Computed values

| Formula | Symmetry | Case | Functional | Remark | Result |
|---|---|---|---|---|---|
| Ti2VS4Te2 | P3m1 | - | PBEsol+DMFT | - | largest long-lived d-shell local moment in the paramagnetic state 0.794 μB; max. d-shell μ_inst 2.024 μB; ratio of the quasiparticle effective mass to the band mass 1.559 |
| Co5Al4Ge | P4/mmm | - | WC | - | average DOS within approximately ±0.2 eV of the Fermi level 0.482 states/eV per atom; spin polarisation near the Fermi level 34.43 %; largest local magnetic moment (spin contribution) 0.549 μB |
| LuFe4Zn8 | Fmm2 | - | DFT (PBE) | - | a 5.053 Å; cell length b 12.23 Å; c-axis length 12.28 Å |
| C14 Co2Ta | No. 194 | +0.5% (0001) biaxial strain | EAM (force field) | - | E(ε) − E(0) 0.636 meV atom⁻¹; average in-plane stress (σ_xx + σ_yy)/2 (tensile > 0) 1.490 GPa |
| Mo3ZrHf2N6 | No. 189 | - | PBEsol+DMFT | - | largest long-lived d-shell local moment in the paramagnetic state 0.052 μB; max. d-shell μ_inst 1.669 μB; ratio of the quasiparticle effective mass to the band mass 1.056 |
| GaKOS | No. 25 | - | SevenNet-0 (machine-learned potential) | without LO-TO splitting | highest Γ-point phonon frequency 409 cm-1 |
| Ni8AgAu | P2/m | - | DFT (PBEsol) | - | ΔH_f 0.17 eV atom⁻¹ |
| CaIn2GeCl6 | R3 | - | DFT (PBEsol) | - | ΔH_f -1.27 eV atom⁻¹ |